Computed values

With r²SCAN, we obtain for the (010) surface of CoNiGe2 (space group Pmn21) (5.3 Å film) a DOS within ~0.2 eV of E_F of 0.947 states/eV per atom.

Calculations on the (10-10) surface of Mo2GaC MAX phase (space group P63/mmc) (13.1 Å film) with HISS yield a DOS within ~0.2 eV of E_F of 0.474 states/eV per atom.

With PBEsol, we obtain for Zr₃Se(110) (space group I-4) (7.8 Å thick) a DOS within ~0.2 eV of E_F of 1.065 states/eV per atom.

With vdW-DF2, we obtain for ordered Mg₀.₇₅Zn₀.₂₅Au(110) (space group P4/mmm) (6.9 Å thick) a DOS within ~0.2 eV of E_F of 0.283 states/eV per atom.

With r²SCAN+SOC, we obtain for Nb₅Al(010) (space group Cmmm) (13.6 Å thick) a DOS within ~0.2 eV of E_F of 0.955 states/eV per atom.

Calculations on Sb₃Te₂Se₂(001) (space group C2/m) (14.3 Å thick) with HISS yield a DOS within ~0.2 eV of E_F of 0.234 states/eV per atom.

Calculations on URuB₄(010) (space group Cmmm) (14.0 Å thick) with r²SCAN+SOC yield a DOS within ~0.2 eV of E_F of 0.961 states/eV per atom.

With PBEsol, we obtain for a (001) film of TiCoGa₂ (thickness: approx. 9 Å, indexing: ordered cell, substitution: Al for outermost Ga) a DOS within ~0.2 eV of E_F of 0.475 states/eV per atom.